Simulation summary

Compound  Symmetry  Method  Surface energy [J/m²]  Work function [eV]
YRe$_4$Si$_2$  P4$_2$/mnm  r2SCAN, for its lowest face  2.42  4.42